amorphous mixed oxide of indium, gallium and zinc in the atomic proportions 4:1:1, In atom (bonded to 6 O; 3.90 Å from the defect) at an O vacancy holding one H (charge +1; as H on metal; the missing O was bonded to 2 In, 1 Ga and 1 Zn; nearest metals Ga at 2.0 Å, Zn at 2.2 Å, In at 2.4 Å, In at 2.6 Å and In at 2.8 Å) / LAK on r2SCAN geometries (remark: such values missed their lab check, which had only other elements; a learned potential made the glass) / quadrupole coupling C_Q of ¹¹⁵In 183 MHz
amorphous InZnO_x (In/Zn = 5/1), In atom (bonded to 6 O; to 5 O without the defect; 3.98 Å from the defect) at interstitial H (charge -1; as H on metal; nearest metals In at 1.9 Å, In at 1.9 Å, In at 2.1 Å, In at 3.0 Å and In at 3.2 Å) / r2SCAN (remark: such values missed their lab check, which had only other elements; a learned potential made the glass; usually not the lowest form at this charge) / quadrupole coupling C_Q of ¹¹⁵In 243 MHz / field-gradient asymmetry η 0.16